Calculated properties

Task: estimate the PBE+D3(BJ) result for NbReS$_{4}$ in P$\bar{3}$m1, No. 164.
Answer: formation energy from the elements -0.80 eV atom⁻¹